Calculations on a (10-10)-oriented delafossite CuScO2 surface in R-3m (film 3.7 angstroms in thickness) with PBEsol yield an average nearest-neighbour interatomic distance of 1.859 Å, a slab thickness d between the centres of the outermost atoms of 3.473 Å and a shortest interatomic distance of 1.746 Å.
In experiments on Tl (β, Im-3m), the work function is 3.78 eV (polycrystal, 533 K, photoemission). With PBEsol, we obtain for a (111)-oriented body-centered cubic Tl surface (film 12.6 angstroms in thickness) a vacuum work function of 3.69 eV.
Calculations on a (001)-oriented monoclinic Sr2HfZrO6 surface in P2_1/c (film 5.9 angstroms in thickness) with PBEsol yield a CBM depth below vacuum of 1.84 eV.
Calculations on BaSrScTaO6 in F-43m with PBEsol yield a mean clamped-ion dielectric constant of 4.890, a n_∞ (orientational average) of 2.211 and an extraordinary minus ordinary refractive index of 0.000.
With PBE+D3(BJ), we obtain for a sheet of InSbTe3 in R3m (1 layer) a computed E_gap of 0.29 eV.
Calculations on Sn substituting for Bi (8-fold site) in Bi2SO5 in Aem2 (1 in 8) with r²SCAN+D3(BJ)-ATM yield a computed largest eigenvalue gap in the neighborhood of the Fermi level of 1.370 eV and a computed E_LUMO − E_HOMO of 1.024 eV.
With PBE, we obtain for a film, in (110) orientation, of HfCoSi (roughly 8 angstroms thick, using the ordered phase's crystallographic axes, outermost cobalt atoms replaced by iron) a magnetization M of 0.16 Bohr magnetons per atom.
With PBE, we obtain for a two-dimensional crystal of PtS2 a valence band maximum below the vacuum level of 6.34 eV.